## K3MoO(SH)S3 in Pmn21
r2SCAN meta-GGA results
Eg (r2SCAN, no SOC): 2.11 eV

## La₄N in #221
r2SCAN+rVV10 results
nearest-neighbour La–N distance: 2.61 angstrom
distance between nearest lanthanum atoms: 3.69 angstrom